With HSE06-D3(BJ)//r²SCAN+rVV10, we obtain for the reaction O-Zr(NMe2)2(OH)* + H2O → O-Zr(NMe2)(OH)2* + HNMe2 (co-reactant's ligand exchange; following O-H* + Zr(NMe2)4 → O-Zr(NMe2)3* + HNMe2 and then O-Zr(NMe2)3* + H2O → O-Zr(NMe2)2(OH)* + HNMe2; the grafted Zr is bonded to one O and one OH of the surface) on OH-terminated α-cristobalite SiO2(101) with 4.9 OH nm⁻² as single silanols (in-plane supercell area of 1.63 nm²) (remark: not checked against measurements) an adsorption energy before reaction (negative if bound) of -0.70 eV, a reaction energy (from the separated reactants to the separated products) of -0.37 eV, a reaction energy (from the separated reactants to the separated products, at the best site found) of -0.65 eV, a reaction energy (from the separated reactants to the adsorbed products, before desorption) of -1.22 eV and a desorption energy of the gaseous product of 0.85 eV.